First-principles data

Mn2AlAs (space group P21) was studied in PBE, where its average volume per atom equals 13.4 Å^3/atom.

Within PBE, SnFe₄Hf₂C (space group P4/mmm) (remark: doubtful) is found to have a density of electronic states g(E) within roughly 0.2 eV on either side of the Fermi level of 0.204 states/eV per atom.

Within PW91, SnZrSr₂O₆ (space group I4/m) (+2% biaxial strain in the (110) plane) (remark: doubtful) is found to have a directional harmonic mean hole mass ⟨1/m_h*⟩⁻¹ of 2.106 mₑ.

Within PBE, GaHgHf (space group P-6m2) is found to have a density of electronic states g(E) within roughly 0.4 eV on either side of the Fermi level of 0.426 states/eV per atom.

MnSe (space group P63/mmc) was studied in PBEsol, where its volumetric mass density equals 6.293 g/cm³, its average nearest-neighbour interatomic distance equals 2.605 Å, its unit cell dimension a equals 3.677 Å and its average nearest-neighbor distance at the 6-coordinate Se site equals 2.605 Å. Experiment gives it a = 3.87, c = 6.3 Å (NiAs type, powder, 4.2 K, neutron diffraction). Experiment gives MnSe (Fm-3m) a density of 5.45 g/cm³.

AgCr₂Te₄ (space group Fd-3m) (+0.5% biaxial strain in the (001) plane) was studied in vdW-DF-cx, where its magnetic moment equals 0.78 μB/atom.

Within PBEsol, Ga₂InP₂As (space group Imm2) (-2.4% uniaxial strain along [100]) is found to have a longest Ga bond length in the first coordination shell of 2.437 Å and a mean transverse normal strain of 0.581 %.

Within r2SCAN+D4, Bi3InS3Se3 (space group R3m) (+2% biaxial strain in the (001) plane, other dimensions held) is found to have a computed direct band gap of 0.687 eV.